Calculations on YAg5Sb in P4/mmm with DFT-PBEsol yield a DOS within ~0.2 eV of EF of 0.518 states/eV per atom.
With DFT (LDA), we obtain for WNbS2Te2 in Cm a DOS within ~0.4 eV of EF of 0.462 states/eV per atom.
With evGW0@r2SCAN, we obtain for YSc6InN8 in Cmmm a theoretical minimum direct energy gap of 1.477 eV.
Calculations on Mg2NiPd in Fm-3m with DFT-r2SCAN yield a formation enthalpy of -0.4 eV per atom.